Computed values

Within r2SCAN, chlorine solute at the Σ5 (310)[001] coincidence-site-lattice symmetric tilt boundary in bcc molybdenum (Mo substitutional site, 1.6 Å off the boundary plane, 1 solute/0.78 nm²) (remark: this method missed its lab check) is found to have a segregation energy from a substitutional site in bulk Mo (negative if bound) of -1.34 eV.